Calculated properties

compound & space group & case & method & remark & result & experiment \\
\hline
trigonal SrCaGe & P31m & tantalum substituting for strontium, 1 out of 9 & WC & - & total magnetization of the cell 0.923 μ_B; highest spin magnetic moment among all atomic sites 0.122 μ_B & - \\
monoclinic AuGaS$_{2}$ & Cc & (010) slab, 4.2 Å thick & DFT-HSE06 & - & CBM depth below vacuum 3.52 eV & - \\
monoclinic In$_{3}$GaSe$_{2}$S$_{2}$ & Pm & - & rev-vdW-DF2 & - & enthalpy of formation -0.55 eV per atom & - \\
cubic niobium (Nb) & Fd$\bar{3}$m & (111) slab, 6.6 Å thick & DFT-HSE06 & - & theoretical bandgap energy 0.00 eV & bulk Nb (phase not stated): band gap 0 eV (a metal, no gap) \\
monoclinic VTaO$_{4}$ & C2/m & neutral missing tantalum atom, 36-atom supercell & HSE12s & - & theoretical electronic gap between occupied and empty levels 1.714 eV; total magnetization of the cell 7 μ_B; highest spin magnetic moment among all atomic sites 1.592 μ_B & - \\
monoclinic Rb$_{2}$OsF$_{2}$Cl$_{4}$ & C2/m & - & DFT-r2SCAN & - & highest spin magnetic moment among all atomic sites 1.133 μ_B & - \\
monoclinic MnZn$_{2}$O$_{3}$ & Cc & selenium substituting for oxygen (site 1 of 3), 1 out of 18 & DFT-r2SCAN & - & cell length a 5.699 Å; b lattice parameter 9.913 Å; c lattice constant 5.682 Å; average distance from the dopant site to its 4 nearest neighbors 2.376 Å; change in average atomic volume 3.588 % & - \\
tetragonal MoGeO$_{4}$ & I4$_{1}$md & neutral missing germanium atom, 24-atom supercell & DFT-PBEsol & - & N(E) within ~0.4 eV of E$_{F}$ 0.317 states/eV per atom; spin polarization near the Fermi level 11.32 %; total magnetization of the cell 2.627 μ_B; highest spin magnetic moment among all atomic sites 0.706 μ_B & - \\
tetragonal Mg$_{4}$TiPt$_{5}$ & P4/mmm & - & DFT-HSE06 & - & N(E) within ~0.2 eV of E$_{F}$ 0.344 states/eV per atom & - \\
monoclinic KNaPuCl$_{6}$ & Cm & - & PBEsol+SOC & doubtful: the cell and its end members may not have kept one structure & ΔE$_{mix}$ vs. C2/m K$_{2}$PuCl$_{6}$ and C2/m Na$_{2}$PuCl$_{6}$ 8.381 meV/atom & - \\
cubic rubidium hexachlorotechnetate(IV) (Rb$_{2}$TcCl$_{6}$) & Fm$\bar{3}$m & selenium substituting for chlorine, 1 out of 24 & DFT-r2SCAN & - & N(E) within ~0.4 eV of E$_{F}$ 0.759 states/eV per atom & - \\
rhombohedral Mg$_{2}$IrCuO$_{6}$ & R3 & cadmium substituting for copper, 1 out of 4 & DFT-r2SCAN & doubtful & substitution energy -0.52 eV & - \\